{"formula": "chalcopyrite CdSiAs2", "sg": "I-42d", "case": "Mn substituting for Si, 25% Mn", "xc": "r2SCAN+SOC", "net spin moment of the cell [μB]": 3.009, "largest spin moment on one atom [μB]": 3.711, "largest orbital moment on one atom, in size [μB]": 0.010}
{"formula": "tetragonal silver aluminum telluride", "sg": "No. 122", "case": "chromium substitutional on aluminum (CrAl), 1/10 substitution", "xc": "r2SCAN+rVV10", "net spin moment of the cell [μB]": 3, "largest spin moment on one atom [μB]": 3.505}